Computed values

## ZnRu₂W in Fm-3m, No. 225
DFT (PBEsol) results
second-order elastic constant C44: 138.7 GPa
Hill-averaged Poisson ratio: 0.315
polycrystalline longitudinal sound velocity: 5.739 km/s
transverse acoustic velocity v_T in polycrystalline form: 2.985 km/s
elastic Debye temperature θ_D: 414.0 K

## Pd₄W in I4/m, No. 87
SevenNet-l3i5 (machine-learned potential) results
second-order elastic constant C44: 72.28 GPa
Hill-averaged Poisson ratio: 0.374
polycrystalline longitudinal sound velocity: 4.532 km/s
transverse acoustic velocity v_T in polycrystalline form: 2.030 km/s
elastic Debye temperature θ_D: 275.3 K

## CuPt₄Ni₃ in P4/mmm, No. 123
r2SCAN meta-GGA results
remark: doubtful
second-order elastic constant C44: 123.1 GPa
Hill-averaged Poisson ratio: 0.323
polycrystalline longitudinal sound velocity: 4.670 km/s
transverse acoustic velocity v_T in polycrystalline form: 2.389 km/s
elastic Debye temperature θ_D: 336.9 K

## B1 YSe
DFT (PBEsol) results
second-order elastic constant C44: 14.91 GPa
Hill-averaged Poisson ratio: 0.319
polycrystalline longitudinal sound velocity: 4.735 km/s
transverse acoustic velocity v_T in polycrystalline form: 2.441 km/s
elastic Debye temperature θ_D: 285.9 K

## Ni₂CoV₂Si₄ in P3m1, No. 156
PET-OMat-S (machine-learned potential) results
second-order elastic constant C44: 72.12 GPa
Hill-averaged Poisson ratio: 0.359
polycrystalline longitudinal sound velocity: 6.439 km/s
transverse acoustic velocity v_T in polycrystalline form: 3.022 km/s
elastic Debye temperature θ_D: 425.0 K

## Pd3In2Sn3 in R-3m
MACE-MPA-0 (machine-learned potential) results
second-order elastic constant C44: 31.88 GPa
Hill-averaged Poisson ratio: 0.383
polycrystalline longitudinal sound velocity: 3.238 km/s
transverse acoustic velocity v_T in polycrystalline form: 1.411 km/s
elastic Debye temperature θ_D: 171.6 K

## Pt₃YB₂ in P6/mmm, No. 191
MACE-MPA-0 (machine-learned potential) results
second-order elastic constant C44: 93.85 GPa
Hill-averaged Poisson ratio: 0.306
polycrystalline longitudinal sound velocity: 5.035 km/s
transverse acoustic velocity v_T in polycrystalline form: 2.663 km/s
elastic Debye temperature θ_D: 365.4 K

## Nb₃VSi₂Sn₂ in P-6m2, No. 187
PET-OMat-S (machine-learned potential) results
second-order elastic constant C44: 125.8 GPa
Hill-averaged Poisson ratio: 0.270
polycrystalline longitudinal sound velocity: 5.679 km/s
transverse acoustic velocity v_T in polycrystalline form: 3.188 km/s
elastic Debye temperature θ_D: 397.0 K

## Pt₃Al₃Ti₂ in R-3m, No. 166
DFT (PBEsol) results
second-order elastic constant C44: 63.85 GPa
Hill-averaged Poisson ratio: 0.290
polycrystalline longitudinal sound velocity: 5.140 km/s
transverse acoustic velocity v_T in polycrystalline form: 2.796 km/s
elastic Debye temperature θ_D: 376.2 K

## Mn₅S₆ in P-31c, No. 163
SevenNet-l3i5 (machine-learned potential) results
remark: not the ground state
second-order elastic constant C44: 24.46 GPa
Hill-averaged Poisson ratio: 0.306
polycrystalline longitudinal sound velocity: 4.834 km/s
transverse acoustic velocity v_T in polycrystalline form: 2.558 km/s
elastic Debye temperature θ_D: 329.0 K

## Al₅Ir₂Nb in I4/mmm, No. 139, keeping the NbNi₂Al₅ lattice
MACE-MPA-0 (machine-learned potential) results
second-order elastic constant C44: 122.0 GPa
Hill-averaged Poisson ratio: 0.294
polycrystalline longitudinal sound velocity: 6.595 km/s
transverse acoustic velocity v_T in polycrystalline form: 3.560 km/s
elastic Debye temperature θ_D: 492.8 K

## Ni₃PtCo₂ in R-3m, No. 166
EAM (force field) results
second-order elastic constant C44: 63.10 GPa
Hill-averaged Poisson ratio: 0.346
polycrystalline longitudinal sound velocity: 4.942 km/s
transverse acoustic velocity v_T in polycrystalline form: 2.401 km/s
elastic Debye temperature θ_D: 357.7 K

## Cu₅Nb₃Ti₂ in P4/mmm, No. 123
PET-OMat-S (machine-learned potential) results
second-order elastic constant C44: 80.11 GPa
Hill-averaged Poisson ratio: 0.381

## Ti3Fe2Pd in P4/mmm
MACE-MPA-0 (machine-learned potential) results
second-order elastic constant C44: 60.87 GPa
Hill-averaged Poisson ratio: 0.352
polycrystalline longitudinal sound velocity: 5.400 km/s
transverse acoustic velocity v_T in polycrystalline form: 2.582 km/s
elastic Debye temperature θ_D: 359.9 K

## Hg₈SeTe₇ in R3m, No. 160
MACE-MPA-0 (machine-learned potential) results
second-order elastic constant C44: 12.31 GPa
Hill-averaged Poisson ratio: 0.331
polycrystalline longitudinal sound velocity: 2.774 km/s
transverse acoustic velocity v_T in polycrystalline form: 1.393 km/s
elastic Debye temperature θ_D: 140.4 K

## ZnCN2 in P63/mmc
PET-MAD-S 1.6 (machine-learned potential) results
second-order elastic constant C44: 17.37 GPa
Hill-averaged Poisson ratio: 0.361

## NbTaSe₈ in P422, No. 89
PET-OMat-S (machine-learned potential) results
second-order elastic constant C44: 28.94 GPa
Hill-averaged Poisson ratio: 0.230
polycrystalline longitudinal sound velocity: 3.805 km/s
transverse acoustic velocity v_T in polycrystalline form: 2.254 km/s
elastic Debye temperature θ_D: 261.9 K

## PbAl₂MnO₆ in R3, No. 146
MACE-MPA-0 (machine-learned potential) results
remark: not the ground state
second-order elastic constant C44: 42.69 GPa
Hill-averaged Poisson ratio: 0.345
polycrystalline longitudinal sound velocity: 6.031 km/s
transverse acoustic velocity v_T in polycrystalline form: 2.932 km/s
elastic Debye temperature θ_D: 444.9 K

## YIrF₆ in R-3, No. 148
SevenNet-0 (machine-learned potential) results
second-order elastic constant C44: 18.76 GPa
Hill-averaged Poisson ratio: 0.239
polycrystalline longitudinal sound velocity: 2.481 km/s
transverse acoustic velocity v_T in polycrystalline form: 1.453 km/s
elastic Debye temperature θ_D: 190.3 K

## Al₃Ti₅ in I4/mcm, No. 140
PET-OMat-S (machine-learned potential) results
second-order elastic constant C44: 19.10 GPa
Hill-averaged Poisson ratio: 0.335
polycrystalline longitudinal sound velocity: 6.406 km/s
transverse acoustic velocity v_T in polycrystalline form: 3.191 km/s
elastic Debye temperature θ_D: 415.8 K

## ZnCuBaGe₂ in I-4m2, No. 119
PET-OMat-S (machine-learned potential) results
second-order elastic constant C44: 16.95 GPa
Hill-averaged Poisson ratio: 0.319
polycrystalline longitudinal sound velocity: 3.737 km/s
transverse acoustic velocity v_T in polycrystalline form: 1.928 km/s
elastic Debye temperature θ_D: 231.9 K

## InRuZrSc in P4mm, No. 99
PET-MAD-S 1.6 (machine-learned potential) results
second-order elastic constant C44: 41.54 GPa
Hill-averaged Poisson ratio: 0.297
polycrystalline longitudinal sound velocity: 4.215 km/s
transverse acoustic velocity v_T in polycrystalline form: 2.266 km/s
elastic Debye temperature θ_D: 278.0 K

## InCu₆Ni in P-6m2, No. 187
PET-OMat-S (machine-learned potential) results
second-order elastic constant C44: 37.11 GPa
Hill-averaged Poisson ratio: 0.371
polycrystalline longitudinal sound velocity: 4.584 km/s
transverse acoustic velocity v_T in polycrystalline form: 2.076 km/s
elastic Debye temperature θ_D: 297.3 K

## Mo₅NbN₃ in P3m1, No. 156
PET-OMAD-S (machine-learned potential) results
second-order elastic constant C44: 125.0 GPa
Hill-averaged Poisson ratio: 0.323
polycrystalline longitudinal sound velocity: 6.869 km/s
transverse acoustic velocity v_T in polycrystalline form: 3.515 km/s
elastic Debye temperature θ_D: 513.4 K